Simulation summary

- antifluorite dimagnesium silicide: QSGW QSGW direct band gap 2.73 eV; vs expt.: smallest direct gap 2.1 eV (fluorite, Γ15 to Γ1 transition, from optical spectra)